Simulation summary

When the (112) surface of beta-Sn [I41/amd] is calculated with r2SCAN meta-GGA (remark: perhaps lowered by a distortion), the γ_surf is 0.46 J m-2. As measured, Sn (I41/amd) has a mean surface energy of 0.685 J/m² (solid-vapour, at the melting point).